- trigonal ordered Ga<sub>0.25</sub>Al<sub>0.75</sub>As<sub>0.5</sub>Sb<sub>0.5</sub> in P3m1: SevenNet-0 (machine-learned potential) shear modulus (Hill average) 21.04 GPa, Young's modulus (Hill average) 55.63 GPa, elastic constant C11 75.80 GPa, elastic constant C12 38.77 GPa, elastic constant C13 35.07 GPa, elastic constant C33 102.4 GPa
- monoclinic ordered MoReS<sub>2.5</sub>Se<sub>1.5</sub> in Cm, +3.6% biaxial strain in the (100) plane: PBE+D3(BJ) energy relative to the unstrained cell 22.81 meV/atom, mean in-plane stress, positive in tension 5.002 GPa
- monoclinic ordered ZnSe<sub>0.5</sub>Te<sub>0.5</sub> in C2/m: rev-vdW-DF2 formation energy -0.24 eV per atom
- L12 NiPd<sub>3</sub>: PBE density 10.95 g/cm³, mean distance to the nearest neighbour 2.727 Å, lattice constant a 3.856 Å, mean distance from the Pd site to its 12 nearest neighbours 2.727 Å